Formula & Space group & System & Functional & Remark & Result \\
\hline
L12 PtCu$_3$ & - & +3% [110] uniaxial strain & PBEsol & - & density of states within about 0.2 eV of the Fermi level 0.472 states/eV per atom; mean Fermi velocity 5.636 10⁵ m/s; energy relative to the unstrained cell 5.269 meV/atom; uniaxial stress, positive in tension 4.361 GPa \\
EuGe2-type barium disilicide & - & -2.4% [11$\bar{2}$0] uniaxial strain, lateral dimensions fixed & LDA & - & density of states within about 0.2 eV of the Fermi level 0.344 states/eV per atom; mean Fermi velocity 6.067 10⁵ m/s; energy relative to the unstrained cell 5.517 meV/atom; uniaxial stress, positive in tension -3.300 GPa \\
LaZr$_2$Ir$_2$ & I4/mmm & under an applied pressure of 3 GPa & LDA & - & density of states within about 0.2 eV of the Fermi level 0.734 states/eV per atom \\
Ni$_2$Al & Cmc2$_1$ & under an applied pressure of 2.5 GPa & EAM (force field) & - & lowest optical phonon at the zone centre (negative if imaginary) 78.20 cm⁻¹ \\
Ta$_2$PtTi$_3$ & R$\bar{3}$m & - & EAM (force field) & without LO-TO splitting & top optical phonon 434 cm-1 \\
Nb$_2$Pt & P4/nmm & - & r2SCAN & - & lattice constant a 3.351 Å; lattice constant c 9.200 Å; density 12.24 g/cm³; mean distance to the nearest neighbour 2.740 Å; mean distance from Nb to its 14 nearest neighbours 3.027 Å \\
HfZr$_2$S$_2$Se$_4$ & P3m1 & (0001) biaxial strain, ε = -0.75% & HSE06+D3(BJ) & - & calculated smallest direct gap 1.587 eV; energy relative to the unstrained cell 1.300 meV/atom; mean in-plane stress, positive in tension -1.230 GPa \\
Ti$_4$TaWAl$_6$ & C2/m & - & TM & - & energy of formation -0.32 eV/atom \\
SrZrN$_2$ & R$\bar{3}$m & - & WC & - & calculated band gap 0.19 eV \\
Rb$_4$PdPtSe$_4$ & C2/m & - & PBEsol & doubtful & mean electronic relative permittivity 6.295; long-wavelength refractive index (mean over directions) 2.509 \\
In$_4$Ga$_2$As$_3$PSb$_2$ & P1 & - & PET-OMAD-S (machine-learned potential) & - & energy of formation -0.17 eV/atom \\
LaZrN$_2$I & P2$_1$/m & under an applied pressure of 2 GPa & HSE06 & - & calculated band gap 2.86 eV \\
Na3Ag3Sb2 & R-3m & +1% uniaxial strain along [0001] & HSE06 & without LO-TO splitting & top optical phonon 214 cm-1 \\
infinite-layer CaFeO$_2$ & P4/mmm & - & r2SCAN+SOC & - & density of states within about 0.2 eV of the Fermi level 0.300 states/eV per atom; largest spin moment on one atom 3.330 μB; largest orbital moment on one atom, in size 0.023 μB \\
copper(II) sulfide & P6$_3$mc & (0001) biaxial strain, ε = -1.2% & PET-OMat-S (machine-learned potential) & - & energy relative to the unstrained cell 1.656 meV/atom; mean in-plane stress, positive in tension -1.240 GPa \\
TaIrAl & I4mm & - & PET-OMat-S (machine-learned potential) & - & energy of formation -0.62 eV/atom \\
calcium peroxide & Pna2$_1$ & (001) in-plane biaxial strain of -3%, no out-of-plane cell relaxation & HSE06 & - & calculated smallest direct gap 5.988 eV \\
Ni$_2$AuIn & P4/mmm & - & r2SCAN & doubtful: the average over energy may be far from the value at the Fermi level itself, and can even change the other way & density of states within about 0.2 eV of the Fermi level 0.306 states/eV per atom \\
WRuCoNi & Pmmm & (001) biaxial strain, ε = +3% & r2SCAN & - & lowest optical phonon at the zone centre (negative if imaginary) 109.3 cm⁻¹ \\
MoCo$_4$Al$_3$ & P4/mmm & - & SevenNet-0 (machine-learned potential) & - & energy of formation -0.45 eV/atom \\
MgSnPAs & I2$_1$2$_1$2$_1$ & - & PBEsol & without LO-TO splitting & top optical phonon 337 cm-1 \\
BaNi2SbAs & I4mm & - & PBEsol & without LO-TO splitting & top optical phonon 239 cm-1 \\
trinickel aluminide & Fm$\bar{3}$m & - & optPBE-vdW & - & volume 11.5 Å³/atom \\
ZrVSi & P4/nmm & keeping the NbVSi lattice & SCAN & - & density of states within about 0.2 eV of the Fermi level 0.430 states/eV per atom \\
C$_2$H$_6$Zn & P2$_1$/c & under an applied pressure of 0.5 GPa & PET-OMat-S+D3(BJ) (machine-learned potential) & without LO-TO splitting & top optical phonon 3067 cm-1 \\
GeSbSe3 & R-3 & - & r2SCAN+rVV10 & - & volume 26.8 Å³/atom \\
Ga$_5$Al$_2$As$_4$Sb$_3$ & R3m & (10$\bar{1}$0) biaxial strain, ε = -1% & HISS & - & volume 24.7 Å³/atom \\
YTi2N3 & P-3m1 & on the lattice of YHf2N3 & PET-OMat-S (machine-learned potential) & - & lowest optical phonon at the zone centre (negative if imaginary) 98.87 cm⁻¹ \\
CaZnAgSi$_2$ & I$\bar{4}$m2 & - & PET-OMAD-S (machine-learned potential) & - & lowest optical phonon at the zone centre (negative if imaginary) 85.40 cm⁻¹ \\
ordered Mg$_{0.25}$Cd$_{0.75}$Se$_{0.25}$S$_{0.25}$Te$_{0.5}$ & Pm & - & PET-MAD-S 1.6 (machine-learned potential) & - & volume 30.4 Å³/atom \\
Rb$_4$Na$_2$PAs & P$\bar{6}$m2 & - & r2SCANh & - & calculated smallest direct gap 0.963 eV \\
Lu$_2$NS & P6$_3$/mmc & - & HSE06 & - & density of states within about 0.2 eV of the Fermi level 0.282 states/eV per atom \\